Task: estimate the DFT-PBE result for Zr2Nb3GaSn3 (space group P63/mcm).
Answer: theoretical band gap 0.00 eV

Task: estimate the DFT-HSE06 result for Ir3Se5I (space group Cm).
Answer: theoretical band gap 0.67 eV